## SnNi$_{4}$La(001) slab in #65, top layer Ni$_{2}$Sn, then LaNi$_{2}$
r²SCAN results
work function Φ: 4.73 eV

## MgCaSi$_{2}$O$_{6}$ in #15, silicon on the magnesium site
r²SCAN with HSE06 band edges results
remark: further charges may be stable
E(2+/+) - E$_{VBM}$: 4.67 eV
E$_{CBM}$ - E(2+/+): 1.84 eV
E(+/0) - E$_{VBM}$: 4.72 eV
donor ionization energy (+/0): 1.78 eV

## Sn$_{3}$PbTe$_{4}$ in #221, tin vacancy (V$_\text{Sn}$) diffusion, ion charge: 2, path: the easiest
HSE06 on a learned potential's paths results
migration energy: 1.29 eV

## A15 BiNb$_{3}$(100) slab, top layer half a layer of Nb, then Nb$_{2}$Bi
r²SCAN results
surface energy per unit area: 1.87 J m⁻²

## CoSF(001) slab in #10, top layer S, then Co and, on the other side, top layer F, then Co
r²SCAN results
mean surface excess energy per unit area: 0.45 J m⁻²
mean direction-averaged surface stress (tensile positive): 0.9 N/m

## Sn$_{2}$Y(001) slab in #63, top layer Sn2Y, then Sn2Y
r²SCAN results
work function Φ: 3.92 eV

## monoclinic Ga$_{2}$O$_{3}$, pair made of a substitutional chlorine impurity at the oxygen site and a substitutional beryllium impurity at the gallium site
r²SCAN results
binding energy (Be$_\text{Ga}^{+}$ + Cl$_\text{O}^{+}$ ⇌ (Be$_\text{Ga}$–Cl$_\text{O}$)$^{2+}$, positive if bound): 0.12 eV
binding energy (Be$_\text{Ga}^{0}$ + Cl$_\text{O}^{+}$ ⇌ (Be$_\text{Ga}$–Cl$_\text{O}$)$^{+}$, positive if bound): 0.91 eV
binding energy (Be$_\text{Ga}^{-}$ + Cl$_\text{O}^{+}$ ⇌ (Be$_\text{Ga}$–Cl$_\text{O}$)$^{0}$, positive if bound): 1.38 eV

## ZnSe in #216, V$_\text{Se}$-mediated N$_\text{Se}$ diffusion, zinc-blende, singly negative
r²SCAN results
E$_{m}$ (3D): 2.81 eV
highest transition-state energy among solute hops: 2.81 eV